YCu6Si2 (P4/mmm) by r2SCAN -> D(E$_{F}$) 0.33 per eV per atom
tetragonal Pt$_{2}$AgB$_{2}$ (platinum silver boride) (I4/mmm, tetragonal) by r2SCAN -> D(E$_{F}$) 0.24 per eV per atom
La2Ni3ZnP4 (P-4m2) by r2SCAN -> D(E$_{F}$) 0.33 per eV per atom
VRuRh2 (P4/mmm) by r2SCAN -> D(E$_{F}$) 0.80 per eV per atom